DFT results

According to r²SCAN+U, CeSiO₄ in I4₁/amd has a rigidity modulus of 62 GPa and a Young's modulus of 167 GPa. According to r²SCAN+rVV10, Sn2P2S6 in Pc has a rigidity modulus of 14 GPa and a Young's modulus of 35 GPa. At the r2SCAN level, ThOs₂Ge₂ in P4/nmm shows a rigidity modulus of 34 GPa and a Young's modulus of 96 GPa. At the r2SCAN level, La2Hg3Cd in P6/mmm shows a rigidity modulus of 24 GPa and a Young's modulus of 63 GPa. At the r2SCAN level, YAuGe in P63mc shows a rigidity modulus of 49 GPa and a Young's modulus of 127 GPa. At the r2SCAN level, La₃Pd₂Au₂Zn₄ in Immm shows a rigidity modulus of 18 GPa and a Young's modulus of 50 GPa. At the r2SCAN level, NbCoP in P6₃/mmc shows a rigidity modulus of 95 GPa and a Young's modulus of 250 GPa. According to r2SCAN, delta-P₃N₅ has a rigidity modulus of 272 GPa and a Young's modulus of 635 GPa. According to r2SCAN, KNb₄O₆ in P4/mmm has a rigidity modulus of 107 GPa and a Young's modulus of 273 GPa. According to r²SCAN+rVV10, NaAgO in I4/mmm has a rigidity modulus of 21 GPa and a Young's modulus of 56 GPa. According to r2SCAN, Na₂Li₃AuSb₂ in P6₃/mmc (no spin) has a rigidity modulus of 11 GPa and a Young's modulus of 29 GPa. At the r²SCAN+rVV10 level, Au₂Sc₅F₂₁ in P-1 shows a rigidity modulus of 17.9 GPa and a Young's modulus of 46.2 GPa. According to PBE, 3R-AgCoO₂ has a rigidity modulus of 54 GPa and a Young's modulus of 146 GPa. According to r2SCAN, RbHP₂O₆ in Cc has a rigidity modulus of 125 GPa and a Young's modulus of 309 GPa. At the r2SCAN level, PdAu2Bi3 in R3m shows a rigidity modulus of 13 GPa and a Young's modulus of 38 GPa. At the r2SCAN level, ReTcO4 in P2/c shows a rigidity modulus of 159 GPa and a Young's modulus of 400 GPa.